DFT results

When NH₂* → NH* + H* on Al/Cu-terminated θ-CuAl₂(101) is calculated with r²SCAN+rVV10//rev-vdW-DF2 (remark: the same calculation in rev-vdW-DF2 missed its lab check), the activation energy (Ea) relative to the adsorbed reactant state is 1.61 eV.
When HCHO(ads) → HCO(ads) + H(ads) on Ru(0001) with 0.6 nm⁻² of preadsorbed para-cymene (1.59 nm² cell, cymene: p-cymene) is calculated with rev-vdW-DF2 (remark: this method missed its lab check on clean surfaces' barriers), the activation energy (Ea) relative to the adsorbed reactant state is 0.13 eV.
When the H-transfer step from adsorbed PH₃ to the Rh(100) surface, PH₃* → PH₂* + H* is calculated with rev-vdW-DF2 (remark: this method missed its lab check; the saddle is mainly another motion than the bond's breaking), the activation energy (Ea) relative to the adsorbed reactant state is 0.03 eV and the TS energy vs. gas-phase reactant is -1.73 eV.
We ran rev-vdW-DF2 on the reaction Ir(cyclo[CH₂CH₂CHCHCH₂CHCHCH])(MeCp)* → Ir(MeCp)* + cyclo[CH₂CH₂CHCHCH₂CHCHCH]* on Ir(100) (remark: this method missed its lab check; an adsorbate's ring lies on the surface, and has nearly left its metal; close to its periodic image, so may depend on the cell's size; DFT didn't follow the whole path) and found that its activation energy (Ea) relative to the adsorbed reactant state is 1.07 eV.
When MoCl₄(ads) → MoCl₃(ads) + Cl(ads) on Mo(321) at a CO precoverage of 7.2 nm⁻² (cell cross-section 1.11 nm^2) is calculated with RPBE//rev-vdW-DF2 (remark: the layer rearranges into a higher form than its reference, and a lower one may exist; only an estimate, as no saddle converged; further bonds break past the saddle), the activation energy (Ea) relative to the adsorbed reactant state is 0.15 eV, the TS energy vs. gas-phase reactant is -1.02 eV and the transition-state energy relative to that on the clean surface, both referenced to the gas phase is 2.71 eV.
When the reaction Ni(CH2CHCH2)2* → Ni(CH2CHCH2)(CH2CHCH)* + H* on Ni-terminated δ-Ni2Si(100) (axes b < a < c) precovered with 4.8 I per nm² (1.05 nm² cell) is calculated with optB88-vdW//rev-vdW-DF2 (remark: the same calculation in rev-vdW-DF2 missed its lab check on clean surfaces' barriers; close to its periodic image, so may depend on the cell's size), the activation energy (Ea) relative to the adsorbed reactant state is 1.09 eV.
When the H-transfer step from adsorbed HCOOH to the Pt(111) surface, HCOOH* → COOH* + H* is calculated with r²SCAN+rVV10//rev-vdW-DF2 (remark: the same calculation in rev-vdW-DF2 missed its lab check), the activation energy (Ea) relative to the adsorbed reactant state is 0.68 eV and the TS energy vs. gas-phase reactant is -0.14 eV.
We ran optB88-vdW//rev-vdW-DF2 on dissociation of adsorbed ZrCl₃ into ZrCl₂* and Cl* on Al-terminated ZrAl₃(110) (D0₂₃ structure) (remark: the same calculation in rev-vdW-DF2 missed its lab check) and found that its activation energy (Ea) relative to the adsorbed reactant state is 0.39 eV.
When dissociation of adsorbed N₂ into 2 N adatoms on the Al-terminated NiAl(100) surface is calculated with r²SCAN+rVV10//rev-vdW-DF2 (remark: the same calculation in rev-vdW-DF2 missed its lab check), the activation energy (Ea) relative to the adsorbed reactant state is 0.96 eV and the TS energy vs. gas-phase reactant is -0.13 eV.
We ran r²SCAN+rVV10//rev-vdW-DF2 on the decomposition of SiH₂Cl₂* to SiH₂Cl* + Cl* over Co/Si-terminated CoSi(100) in the presence of coadsorbed CH₂CHCH₂ (3.4 nm⁻²) (cell cross-section 1.17 nm^2) (remark: the same calculation in rev-vdW-DF2 missed its lab check on clean surfaces' barriers; the layer rearranges into a higher form than its reference, and a lower one may exist; an adsorbed state may be short-lived; it may split as it lands; the saddle has no imaginary mode on a rigid slab; the slab's lower magnetic state isn't used) and found that its activation energy (Ea) relative to the adsorbed reactant state is 0.49 eV.
We ran rev-vdW-DF2 on the dissociation of adsorbed SiCl₂N(CH₃)₂ into adsorbed N(CH₃)₂ and SiCl₂ on Ni/Si-terminated NiSi(010) (lattice parameters b < a < c) (remark: this method missed its lab check) and found that its activation energy (Ea) relative to the adsorbed reactant state is 0.48 eV.
We ran optB88-vdW//rev-vdW-DF2 on the elementary step SiCl₄* → SiCl₃* + Cl* on tetragonal MoSi₂(112) (Si termination) with C₆H₆ pre-adsorbed at 1.8 per nm² (cell cross-section 1.65 nm^2) (remark: the same calculation in rev-vdW-DF2 missed its lab check on clean surfaces' barriers) and found that its activation energy (Ea) relative to the adsorbed reactant state is 0.66 eV and its TS energy vs. gas-phase reactant is -0.06 eV.
We ran r²SCAN+rVV10//rev-vdW-DF2 on the HfSi(210) surface reaction CH₃CH₂CH₂CH₃* → CH₃CH₂CH₂CH₂* + H* (Si-terminated slab, cell edges b < c < a) (remark: the same calculation in rev-vdW-DF2 missed its lab check) and found that its activation energy (Ea) relative to the adsorbed reactant state is 1.06 eV and its TS energy vs. gas-phase reactant is 0.46 eV.
When the elementary step cyclo[C(CH₂CH₃)(SiH)CHCHCHCH]* → cyclo[C(CH₂CH₃)(Si)CHCHCHCH]* + H* on the Co/Si-terminated CoSi₂(110) surface is calculated with r²SCAN+rVV10//rev-vdW-DF2 (remark: the same calculation in rev-vdW-DF2 missed its lab check), the activation energy (Ea) relative to the adsorbed reactant state is 0.46 eV.
When the TiSi₂(131) surface step CH₃CH(CH₃)O(ad) → CH₃CHCH₃(ad) + O(ad) (Strukturbericht C54, Si/Ti-terminated, cell edges a < b < c) is calculated with rev-vdW-DF2 (remark: this method missed its lab check), the activation energy (Ea) relative to the adsorbed reactant state is 1.04 eV.
When the surface reaction CH₂CO* → CH₂* + CO* on the (011) face of MnP-type RhSi (lattice axes ordered b < a < c) with Si termination and 15.2 preadsorbed Si per nm² (cell cross-section 1.58 nm^2) is calculated with r²SCAN+rVV10//rev-vdW-DF2 (remark: the same calculation in rev-vdW-DF2 missed its lab check on clean surfaces' barriers), the activation energy (Ea) relative to the adsorbed reactant state is 1.94 eV and the TS energy vs. gas-phase reactant is -0.21 eV.
When the reaction Ru(acac)2(CO)2* → Ru(CH3C(O)CC(CH3)O)(acac)(CO)2* + H* on Al-terminated RuAl(100) precovered with 4.3 C2H5 per nm² (1.61 nm² cell, acac: acetylacetonate) is calculated with r²SCAN+rVV10//rev-vdW-DF2 (remark: the same calculation in rev-vdW-DF2 missed its lab check on clean surfaces' barriers), the activation energy (Ea) relative to the adsorbed reactant state is 0.43 eV.
When the reaction SiHCl₃* → SiCl₃* + H* on Si-terminated ZrSi₂(021) (axes c < a < b) is calculated with r²SCAN+rVV10//rev-vdW-DF2 (remark: the same calculation in rev-vdW-DF2 missed its lab check), the activation energy (Ea) relative to the adsorbed reactant state is 0.20 eV and the TS energy vs. gas-phase reactant is -0.19 eV.
We ran rev-vdW-DF2 on dissociation of adsorbed SiCl₄ into SiCl₃* and Cl* on the Ru/Si-terminated (110) surface of CsCl-type RuSi at a F precoverage of 12.3 nm⁻² (cell cross-section 0.97 nm^2) (remark: this method missed its lab check on clean surfaces' barriers; the surface itself rearranges; the layer rearranges into a lower form than its reference; an adsorbed state may be short-lived; the layer has a lower arrangement that the search missed; counts from the reactant's rearranged layer; the top may be too high, as its layer is in a higher form than the reactant's; may include a further rebuilding of the surface; only an estimate, as no saddle converged; DFT didn't follow the whole path) and found that its activation energy (Ea) relative to the adsorbed reactant state is 3.31 eV.
When SiH₄* → SiH₃* + H* on Si-terminated PtSi(011) (b < a < c) with 15.8 Si nm⁻² preadsorbed (cell cross-section 1.58 nm^2) is calculated with optB88-vdW//rev-vdW-DF2 (remark: the same calculation in rev-vdW-DF2 missed its lab check on clean surfaces' barriers; the search may have missed a lower arrangement of the layer), the activation energy (Ea) relative to the adsorbed reactant state is 0.57 eV, the TS energy vs. gas-phase reactant is 0.26 eV and the transition-state energy relative to that on the clean surface, both referenced to the gas phase is 0.05 eV.
When splitting of adsorbed cyclo[CH(SiCl₂)CHCHCHCH] into adsorbed Cp and adsorbed SiCl₂ on the Si-terminated (110) facet of Mo₅Si₃ is calculated with optB88-vdW//rev-vdW-DF2 (remark: the same calculation in rev-vdW-DF2 missed its lab check), the activation energy (Ea) relative to the adsorbed reactant state is 0.92 eV.
We ran optB88-vdW//rev-vdW-DF2 on the reaction cyclo[C(CH₂CH₃)CH₂CH₂CH₂CH₂]* → cyclo[C(CH₂CH₃)CH₂CH₂CH₂CH]* + H* on Al-terminated Ni₂Al₃(101̄1) (remark: the same calculation in rev-vdW-DF2 missed its lab check) and found that its activation energy (Ea) relative to the adsorbed reactant state is 1.06 eV.
When SiH₄* → SiH₃* + H* on Ta-precovered, Si-terminated TaSi₂(101̄2) (17.7 Ta/nm²) (cell cross-section 1.53 nm^2) is calculated with optB88-vdW//rev-vdW-DF2 (remark: the same calculation in rev-vdW-DF2 missed its lab check on clean surfaces' barriers; an adsorbed state may be short-lived; it may split as it lands; the layer has a lower arrangement that the search missed), the activation energy (Ea) relative to the adsorbed reactant state is 0.14 eV.
We ran optB88-vdW//rev-vdW-DF2 on the reaction Hf(HI)(NH)I2* → Hf(NH)I2* + HI* on Hf/N-terminated HfN(100) (remark: the same calculation in rev-vdW-DF2 missed its lab check; freeing the products takes more than this barrier; a reactant or product has no intact minimum) and found that its activation energy (Ea) relative to the adsorbed reactant state is 0.18 eV.